DFT results

[HSE] Al_Zr defect near the interface between amorphous ZrO₂ and the amorphous Al₂O₃ beneath it, 0.7 Å from interface 1 in a-ZrO₂, coordinated by 7 O (remark: one site in one model; a metastable level; includes a wider rearrangement of the stack; not converged with the cell's size; this method missed its lab check): ε(0/-1) − E_VBM, a-ZrO₂ = 0.64 eV, separation between the amorphous ZrO₂ conduction-band edge and the 0/-1 trap level, EC − Et = 4.42 eV, ε(0/-1) − E_VBM, a-Al₂O₃ = 0.69 eV, separation between the amorphous Al₂O₃ conduction-band edge and the 0/-1 trap level, EC − Et = 4.75 eV